Calculated properties

HISS run on AlNi in P2₁3, No. 198 finished: theoretical band-gap energy = 0.00 eV [experimental value: AlNi (CsCl structure, Pm-3m): band gap 0 eV (metallic, no gap)]